Simulation summary

Compound; Space group; System; Theory; Remark; Formation energy from the elements [eV/atom]
Co2NiCuAl4; Pmm2; -; HSE; -; -0.44
CdGa4P4Se; R3m; -; r²SCAN; -; -0.52
VMnCoPt; Pmmm; -; DFT-LDA; -; -0.33
Y2AsSb; P-3m1; -; GGA-PBEsol; -; -1.31
Li2Lu2Pd2SiGe; R3m; -; PET-OMat-S (machine-learned potential); -; -0.72
BaPdLiGa; R3m; -; TPSS; doubtful: it includes the strain energy of another functional's geometry; -0.46
Ba3Pd2Zn2; Immm; -; PET-OMat-S (machine-learned potential); -; -0.44
Y5Ti3N8; R-3m; C2/m order with 50% unlike pairs; HSE; doubtful: it includes the strain energy of another functional's geometry; -1.69